Simulation summary

With r2SCAN, we obtain for an O atom (bonded to 2 In, 1 Ga and 1 Zn; 2.51 Å from the defect) at interstitial H (charge +1; as a hydroxyl; nearest metals In at 2.6 Å, Ga at 2.6 Å, In at 2.8 Å, In at 3.1 Å and In at 3.1 Å) in amorphous In-Ga-Zn oxide (In:Ga:Zn = 3:2:1) (remark: not checked against measurements; a learned potential made the glass; includes a lasting rearrangement of the glass; without the cell's charged background, about 0.2 eV higher per unit of positive charge; with the core hole its sign may differ) an initial-state contribution to the O 1s binding energy shift from the average over O atoms in the defect-free film of -0.53 eV and a change in the atom's initial-state O 1s binding energy on introducing the defect of -0.14 eV.
With r2SCAN, we obtain for an O atom (bonded to 2 Ga and 2 Zn; 3.81 Å from the defect) at interstitial H (charge -1; as a hydroxyl; nearest metals Ga at 2.4 Å, Zn at 2.5 Å, In at 3.1 Å, Ga at 3.4 Å and Zn at 3.7 Å) in amorphous In-Ga-Zn oxide (In:Ga:Zn = 1:3:2) (remark: not checked against measurements; a learned potential made the glass; it may ionize in a larger cell; metals trap two of the electrons, and in HSE06 such forms are almost never as stable as charge +1; without the cell's charged background, about 0.2 eV higher per unit of positive charge; with the core hole its sign may differ) an initial-state contribution to the O 1s binding energy shift from the average over O atoms in the defect-free film of -0.22 eV and a change in the atom's initial-state O 1s binding energy on introducing the defect of 0.10 eV.
With r2SCAN, we obtain for an O atom (bonded to 1 Ga and 2 Zn; 2.92 Å from the defect) at an O vacancy (charge 0; the missing O was bonded to 2 Ga and 1 Zn; nearest metals Ga at 1.5 Å, Ga at 1.6 Å, Zn at 2.0 Å, Zn at 2.7 Å and Zn at 3.6 Å) in amorphous Ga-Zn oxide (Ga:Zn = 1:2) (remark: not checked against measurements; a learned potential made the glass; with the core hole its sign may differ) an initial-state contribution to the O 1s binding energy shift from the average over O atoms in the defect-free film of -0.28 eV and a change in the atom's initial-state O 1s binding energy on introducing the defect of -0.16 eV.
With r2SCAN, we obtain for an O atom (bonded to 2 In and 1 Ga; 2.37 Å from the defect) at interstitial H (charge -1; as H on metal; nearest metals Ga at 1.6 Å, Ga at 2.3 Å, In at 2.5 Å, Ga at 3.0 Å and Ga at 3.2 Å) in amorphous InGaZnO4 quenched at 270 K/ps (remark: not checked against measurements; a learned potential made the glass; usually not the lowest form at this charge; without the cell's charged background, about 0.2 eV higher per unit of positive charge; with the core hole its sign may differ) an initial-state contribution to the O 1s binding energy shift from the average over O atoms in the defect-free film of 0.02 eV and a change in the atom's initial-state O 1s binding energy on introducing the defect of 0.07 eV.
With r2SCAN, we obtain for an O atom (bonded to 2 In and 1 Ga; 3.21 Å from the defect) at an O vacancy holding one H (charge -1; as H on metal; the missing O was bonded to 2 In and 2 Zn; nearest metals In at 1.7 Å, Zn at 1.9 Å, Zn at 2.0 Å, Zn at 2.6 Å and Zn at 3.3 Å) in amorphous In-Ga-Zn oxide (In:Ga:Zn = 1:1:2) (remark: not checked against measurements; a learned potential made the glass; it may ionize in a larger cell; metals trap two of the electrons, and in HSE06 such forms are almost never as stable as charge +1; includes a lasting rearrangement of the glass; without the cell's charged background, about 0.2 eV higher per unit of positive charge; with the core hole its sign may differ) an initial-state contribution to the O 1s binding energy shift from the average over O atoms in the defect-free film of 0.15 eV and a change in the atom's initial-state O 1s binding energy on introducing the defect of -0.03 eV.
With r2SCAN, we obtain for an O atom (bonded to 1 Ga and 3 Zn; 2.83 Å from the defect) at an O vacancy (charge 0; the missing O was bonded to 2 Ga and 2 Zn; nearest metals Ga at 1.4 Å, Ga at 1.6 Å, Zn at 2.1 Å, Zn at 2.5 Å and Zn at 3.3 Å) in amorphous In-Ga-Zn oxide (In:Ga:Zn = 1:3:6) (remark: not checked against measurements; a learned potential made the glass; with the core hole its sign may differ) an initial-state contribution to the O 1s binding energy shift from the average over O atoms in the defect-free film of -0.07 eV and a change in the atom's initial-state O 1s binding energy on introducing the defect of -0.06 eV.
With r2SCAN, we obtain for an O atom (bonded to 3 In and 1 Ga; 3.98 Å from the defect) at interstitial H (charge -1; as a hydroxyl; nearest metals In at 2.6 Å, In at 2.6 Å, In at 2.7 Å, Ga at 2.8 Å and Ga at 2.9 Å) in amorphous oxide of In and Ga in the atomic ratio 3:1 (remark: not checked against measurements; a learned potential made the glass; it may ionize in a larger cell; metals trap two of the electrons, and in HSE06 such forms are almost never as stable as charge +1; without the cell's charged background, about 0.2 eV higher per unit of positive charge; with the core hole its sign may differ) an initial-state contribution to the O 1s binding energy shift from the average over O atoms in the defect-free film of 0.17 eV and a change in the atom's initial-state O 1s binding energy on introducing the defect of 0.07 eV.
Calculations on an O atom (bonded to 3 In and 1 Zn; 3.67 Å from the defect) at interstitial H (charge +1; as a hydroxyl; nearest metals In at 2.4 Å, Zn at 2.5 Å, In at 2.6 Å, Zn at 2.9 Å and In at 3.2 Å) in amorphous oxide of In and Zn in the atomic ratio 5:1 with r2SCAN (remark: not checked against measurements; a learned potential made the glass; without the cell's charged background, about 0.2 eV higher per unit of positive charge; with the core hole its sign may differ) yield an initial-state contribution to the O 1s binding energy shift from the average over O atoms in the defect-free film of 0.23 eV and a change in the atom's initial-state O 1s binding energy on introducing the defect of 0.29 eV.
With r2SCAN, we obtain for an O atom (bonded to 3 In and 1 Zn; 2.95 Å from the defect) at interstitial H (charge -1; as H on metal; nearest metals In at 1.8 Å, Zn at 2.3 Å, Zn at 2.7 Å, Zn at 2.9 Å and Zn at 3.0 Å) in amorphous oxide of In and Zn in the atomic ratio 1:1 (remark: not checked against measurements; a learned potential made the glass; usually not the lowest form at this charge; includes a lasting rearrangement of the glass; without the cell's charged background, about 0.2 eV higher per unit of positive charge; with the core hole its sign may differ) an initial-state contribution to the O 1s binding energy shift from the average over O atoms in the defect-free film of -0.26 eV and a change in the atom's initial-state O 1s binding energy on introducing the defect of 0.04 eV.
Calculations on an O atom (bonded to 3 Ga and 1 Zn; to 2 Ga and 1 Zn without the defect; 2.65 Å from the defect) at an O vacancy holding one H (charge +1; as H on metal; the missing O was bonded to 2 Ga and 1 Zn; nearest metals Ga at 1.8 Å, Zn at 2.0 Å, Ga at 2.5 Å, Zn at 3.1 Å and Ga at 3.3 Å) in amorphous oxide of Ga and Zn in the atomic ratio 2:1 with r2SCAN (remark: not checked against measurements; a learned potential made the glass; without the cell's charged background, about 0.2 eV higher per unit of positive charge; with the core hole its sign may differ) yield an initial-state contribution to the O 1s binding energy shift from the average over O atoms in the defect-free film of -0.14 eV and a change in the atom's initial-state O 1s binding energy on introducing the defect of 0.13 eV.
With r2SCAN, we obtain for an O atom (bonded to 4 In; 3.39 Å from the defect) (the lower in shift of 2 such) at an O vacancy (charge 0; the missing O was bonded to 3 In; nearest metals In at 1.7 Å, In at 2.1 Å, In at 2.1 Å, In at 3.1 Å and In at 3.6 Å) in amorphous multicomponent oxide with In, Ga and Zn cations in a mole ratio of 10:1:1 (remark: not checked against measurements; a learned potential made the glass; with the core hole its sign may differ) an initial-state contribution to the O 1s binding energy shift from the average over O atoms in the defect-free film of -0.33 eV and a change in the atom's initial-state O 1s binding energy on introducing the defect of 0.00 eV.
Calculations on the model's only O atom bonded to two Hf and two Zr in the amorphous Hf0.5Zr0.5O2 in a stack of Hf0.5Zr0.5O2 on SiO2/Si(001) with PBEsol on HSE06 geometries (remark: atoms' shifts narrowly missed their lab check; one small model of the interface; includes this model's interface dipole) yield an initial-state O 1s binding-energy shift (relative to the mean line inside the amorphous SiO2 on the channel's upper face) of 0.15 eV.
With r2SCAN, we obtain for an O atom (bonded to 1 Ga and 2 Zn; to 2 Ga and 1 Zn without the defect; 2.83 Å from the defect) at interstitial H (charge -1; as H on metal; nearest metals Ga at 1.5 Å, Ga at 1.9 Å, Ga at 3.1 Å, Ga at 3.6 Å and In at 3.8 Å) in amorphous multicomponent oxide with In, Ga and Zn cations in a mole ratio of 2:3:1 (remark: not checked against measurements; a learned potential made the glass; usually not the lowest form at this charge; includes a lasting rearrangement of the glass; without the cell's charged background, about 0.2 eV higher per unit of positive charge; with the core hole its sign may differ) an initial-state contribution to the O 1s binding energy shift from the average over O atoms in the defect-free film of -0.46 eV and a change in the atom's initial-state O 1s binding energy on introducing the defect of -0.24 eV.
Calculations on an O atom (neighbours Zn at 1.99 Å (which has 4 O), Zn at 2.04 Å (5 O), Zn at 2.05 Å (5 O), In at 2.14 Å (5 O); 3.56 Å from the defect) at an O vacancy (charge 0; the missing O was bonded to 2 In and 2 Zn; nearest metals In at 1.7 Å, Zn at 2.3 Å, In at 2.5 Å, Zn at 2.6 Å and Zn at 3.1 Å) in amorphous oxide of In and Zn in the atomic ratio 1:3 with r2SCAN (remark: not checked against measurements; a learned potential made the glass; it may ionize in a larger cell; includes a lasting rearrangement of the glass; with the core hole its sign may differ) yield an initial-state contribution to the O 1s binding energy shift from the average over O atoms in the defect-free film of -0.01 eV and a change in the atom's initial-state O 1s binding energy on introducing the defect of -0.45 eV.
Calculations on an O atom (bonded to 2 In and 2 Zn; 3.48 Å from the defect) at an O vacancy holding one H (charge +1; as H on metal; the missing O was bonded to 3 In and 1 Zn; nearest metals In at 2.0 Å, In at 2.2 Å, Zn at 2.2 Å, In at 2.7 Å and In at 3.5 Å) in amorphous multicomponent oxide with In, Ga and Zn cations in a mole ratio of 5:1:3 with r2SCAN (remark: not checked against measurements; a learned potential made the glass; without the cell's charged background, about 0.2 eV higher per unit of positive charge; with the core hole its sign may differ) yield an initial-state contribution to the O 1s binding energy shift from the average over O atoms in the defect-free film of 0.48 eV and a change in the atom's initial-state O 1s binding energy on introducing the defect of 0.23 eV.
Calculations on an O atom (of a hydroxyl; neighbours Zn at 1.98 Å (which has 3 O), In at 2.21 Å (6 O), In at 2.23 Å (6 O); H at 1.015 Å; 1.01 Å from the defect) at an O vacancy holding two H (charge +2; as one H on metal and a hydroxyl; the missing O was bonded to 1 In, 1 Ga and 1 Zn; nearest metals Zn at 1.7 Å, Ga at 2.0 Å, In at 2.8 Å, Zn at 3.3 Å and Zn at 3.3 Å) in amorphous multicomponent oxide with In, Ga and Zn cations in a mole ratio of 5:1:6 with r2SCAN (remark: not checked against measurements; a learned potential made the glass; without the cell's charged background, about 0.2 eV higher per unit of positive charge; with the core hole its sign may differ) yield an initial-state contribution to the O 1s binding energy shift from the average over O atoms in the defect-free film of 0.84 eV and a change in the atom's initial-state O 1s binding energy on introducing the defect of 1.32 eV.
With r2SCAN, we obtain for an O atom (bonded to 3 In and 1 Ga; 3.87 Å from the defect) at an O vacancy (charge 0; the missing O was bonded to 4 In; nearest metals In at 1.9 Å, In at 2.1 Å, In at 2.2 Å, In at 2.6 Å and In at 3.6 Å) in amorphous oxide of In and Ga in the atomic ratio 2:1 (remark: not checked against measurements; a learned potential made the glass; it may ionize in a larger cell; with the core hole its sign may differ) an initial-state contribution to the O 1s binding energy shift from the average over O atoms in the defect-free film of 0.61 eV and a change in the atom's initial-state O 1s binding energy on introducing the defect of 0.04 eV.
Calculations on an O atom (bonded to 3 In and 1 Ga; 3.09 Å from the defect) at an O vacancy (charge 0; the missing O was bonded to 2 In and 2 Zn; nearest metals In at 1.7 Å, Zn at 2.1 Å, In at 2.2 Å, Zn at 2.6 Å and Ga at 3.2 Å) in amorphous In-Ga-Zn oxide (In:Ga:Zn = 3:1:1) with r2SCAN (remark: not checked against measurements; a learned potential made the glass; with the core hole its sign may differ) yield an initial-state contribution to the O 1s binding energy shift from the average over O atoms in the defect-free film of 0.80 eV and a change in the atom's initial-state O 1s binding energy on introducing the defect of 0.11 eV.
With r2SCAN, we obtain for an O atom (neighbours In at 2.03 Å (which has 4 O), In at 2.09 Å (5 O), In at 2.17 Å (5 O); 3.52 Å from the defect) at interstitial H (charge -1; as H on metal; nearest metals In at 1.8 Å, In at 2.0 Å, In at 3.1 Å, In at 3.4 Å and In at 3.4 Å) in amorphous In2O3 (remark: not checked against measurements; a learned potential made the glass; usually not the lowest form at this charge; includes a lasting rearrangement of the glass; without the cell's charged background, about 0.2 eV higher per unit of positive charge; with the core hole its sign may differ) an initial-state contribution to the O 1s binding energy shift from the average over O atoms in the defect-free film of -0.28 eV and a change in the atom's initial-state O 1s binding energy on introducing the defect of -0.29 eV.
With r2SCAN, we obtain for an O atom (bonded to 2 In and 2 Zn; 3.72 Å from the defect) at interstitial H (charge -1; as H on metal; nearest metals Zn at 1.6 Å, In at 1.9 Å, Zn at 2.7 Å, Zn at 2.8 Å and Zn at 2.8 Å) in amorphous In-Zn oxide (In:Zn = 1:2) (remark: not checked against measurements; a learned potential made the glass; the structure isn't a minimum in HSE06; usually not the lowest form at this charge; without the cell's charged background, about 0.2 eV higher per unit of positive charge; with the core hole its sign may differ) an initial-state contribution to the O 1s binding energy shift from the average over O atoms in the defect-free film of -0.04 eV and a change in the atom's initial-state O 1s binding energy on introducing the defect of 0.23 eV.
With r2SCAN, we obtain for an O atom (bonded to 1 Ga and 2 Zn; 3.00 Å from the defect) at an O vacancy holding one H (charge +1; as H on metal; the missing O was bonded to 1 Ga and 3 Zn; nearest metals Zn at 1.5 Å, Zn at 2.1 Å, Zn at 2.1 Å, Ga at 2.4 Å and Zn at 3.4 Å) in amorphous oxide of Ga and Zn in the atomic ratio 1:5 (remark: not checked against measurements; a learned potential made the glass; without the cell's charged background, about 0.2 eV higher per unit of positive charge; with the core hole its sign may differ) an initial-state contribution to the O 1s binding energy shift from the average over O atoms in the defect-free film of -0.29 eV and a change in the atom's initial-state O 1s binding energy on introducing the defect of -0.09 eV.
With r2SCAN, we obtain for an O atom (bonded to 3 Ga; 3.15 Å from the defect) at an O vacancy (charge 0; the missing O was bonded to 3 Ga; nearest metals Ga at 1.4 Å, Ga at 1.5 Å, Ga at 2.1 Å, Ga at 3.2 Å and Ga at 3.3 Å) in amorphous oxide of Ga and Zn in the atomic ratio 5:1 (remark: not checked against measurements; a learned potential made the glass; with the core hole its sign may differ) an initial-state contribution to the O 1s binding energy shift from the average over O atoms in the defect-free film of -0.46 eV and a change in the atom's initial-state O 1s binding energy on introducing the defect of -0.08 eV.
With r2SCAN, we obtain for an O atom (bonded to 2 In and 1 Zn; 3.06 Å from the defect) at interstitial H (charge -1; as H on metal; nearest metals Zn at 1.6 Å, In at 2.3 Å, In at 2.6 Å, Ga at 3.4 Å and In at 3.6 Å) in amorphous In-Ga-Zn oxide (In:Ga:Zn = 2:2:1) (remark: not checked against measurements; a learned potential made the glass; usually not the lowest form at this charge; without the cell's charged background, about 0.2 eV higher per unit of positive charge; with the core hole its sign may differ) an initial-state contribution to the O 1s binding energy shift from the average over O atoms in the defect-free film of -0.19 eV and a change in the atom's initial-state O 1s binding energy on introducing the defect of 0.08 eV.
With r2SCAN, we obtain for an O atom (bonded to 2 In and 2 Zn; 3.09 Å from the defect) at an O vacancy holding two H (charge +2; as one H on metal and a hydroxyl; the missing O was bonded to 2 In and 2 Zn; nearest metals In at 2.2 Å, In at 2.6 Å, Zn at 2.7 Å, Zn at 3.0 Å and In at 3.8 Å) in amorphous In-Ga-Zn oxide (In:Ga:Zn = 2:1:2) (remark: not checked against measurements; a learned potential made the glass; the structure isn't a minimum in HSE06; without the cell's charged background, about 0.2 eV higher per unit of positive charge; with the core hole its sign may differ) an initial-state contribution to the O 1s binding energy shift from the average over O atoms in the defect-free film of 0.47 eV and a change in the atom's initial-state O 1s binding energy on introducing the defect of 0.41 eV.